compound	space group	case	theory	remark	result
LuScSi2S7	C2	at 8 GPa	PBEsol	-	mean electron effective mass 0.67 electron masses
NaSbF4	R-3m, #166	-	PET-MAD-S 1.6+D3(BJ) (machine-learned potential)	without LO-TO splitting	highest zone-center phonon frequency 439 cm⁻¹
AuNaC2N2	R-3, #148	-	PBE0@PBE	-	calculated band gap 3.28 eV
LuLaO3	P21/m, #11	-	MACE-MPA-0+D3(BJ) (machine-learned potential)	-	volume 14.3 Å³ per atom
WZrCuO6	P42nm, #102	+2% biaxial strain in the (110) plane, other dimensions held	PET-OMat-S (machine-learned potential)	-	energy relative to the unstrained cell 10.07 meV/atom; mean in-plane stress, positive in tension 6.239 GPa
Ni2Y2BaO7	I4/mmm, #139	-	PBE+U	-	lattice constant a 3.864 Å; lattice constant c 19.76 Å
GeSe	-	two-dimensional crystal, +3% biaxial strain in its plane	PBEsol	-	mean distance to the nearest neighbour 2.497 Å; height between the outermost atoms 2.571 Å; shortest distance from Se to its first shell of neighbours 2.497 Å; longest distance from Se to its first shell of neighbours 2.681 Å
Sn2AuSb2	Aea2, #41	-	PBEsol	-	longest distance from Au to its first shell of neighbours 2.937 Å